First-principles data

1. Mg6 N9 Sb2 Ta1 (C2/m): r2SCAN meta-GGA mass density 6.05 g/cc, signed distance to the hull of all other phases (positive above) 17 meV per atom, cohesive energy 4.47 eV/atom
2. Fe1 Ga6 Ru1 (Cmmm): HSE06 hybrid DFT calculated direct band gap 1.27 eV
3. AgSnSbTe3 (P3m1), (01-12) surface: r2SCAN meta-GGA surface energy per unit area 0.2 J/m²
4. Cr3 N4 (P-3m1): r2SCAN meta-GGA largest local moment 2.10 μ_B, magnetization 0.00 T, unsigned degree of spin polarisation at E_F 0.00 %, lowest energy among non-FM spin configurations, referenced to FM -262 meV per magnetic atom
5. Ir1 O6 Sb1 Sr2 (P2_1/c): r2SCAN meta-GGA ΔE_f -2.1 eV/atom
6. Rh2Mo3O12 (R-3): r2SCAN+U mass density 3.98 g/cc, signed distance to the hull of all other phases (positive above) 30 meV per atom
7. Y6Mg5Si4 (Immm), (112) surface: r2SCAN meta-GGA vacuum work function 3.6 eV
8. As24 Eu1 Ge16 P8 Zn15 (P1): r2SCAN meta-GGA volume per atom 22 Å³/atom